monoclinic In2Si2Te3S3 (space group Cm) by r2SCAN+D3(BJ) → volume 26.6 Å³/atom
cubic MnTiF6 (space group Fm-3m) by DFT-PBEsol → formation energy -3.02 eV/atom
rhombohedral La2LuAlO6 (space group R-3) by SevenNet-l3i5 (machine-learned potential) → elastic constant C44 51.83 GPa, highest zone-centre vibration of the computed cell 681.3 cm⁻¹, Poisson's ratio (Hill average) 0.329, longitudinal speed of sound in a polycrystal 5.702 km/s, transverse speed of sound in a polycrystal 2.876 km/s, elastic Debye temperature 409.2 K
Zr3Te2Se (space group R32) by HISS → volume 22.4 Å³/atom
TaNbC (space group Fmmm) by HISS+SOC → volume 12.7 Å³/atom
TiCoSi (space group P-62m) by hybrid DFT (HSE06) (remark: doubtful: it includes the strain energy of another functional's geometry) → formation energy -0.64 eV/atom
trigonal MgZn7S7Se (space group P3m1) by optB88-vdW (remark: doubtful: it includes the strain energy of another functional's geometry) → formation energy -1.01 eV/atom
monoclinic CdPb3Sn2S6 (space group Pm) by DFT-PBEsol → transverse speed of sound in a polycrystal 1.926 km/s, elastic Debye temperature 221.4 K
Pb2Cd2S3Te (space group Pm) by r2SCAN+SOC → formation energy -0.54 eV/atom
hexagonal ZnO (space group P63mc) by hybrid DFT (HSE06) → lowest optical phonon at the zone centre (negative if imaginary) 32.28 cm⁻¹
cubic Mg3NBi (space group Pm-3m), at 10 GPa by r2SCAN50 → calculated smallest direct gap 3.906 eV
cubic VRuFe4 (space group F-43m), at the lattice parameters of TaRuFe4 by DFT (r2SCAN) (remark: doubtful) → net magnetic moment 1.64 μB/atom